DFT results

Si dangling bond (backed by two Si and one Ge) with As in place of the Si near the interface of SiO2 on Si0.5Ge0.5(001) strained to Si, located in Si0.5Ge0.5, interface 2 at a distance of 0.8 Å by HSE06 (remark: one site in one model; shallow levels aren't counted) => stable charge state q for EF anywhere in the Si0.5Ge0.5 band gap 0.00 e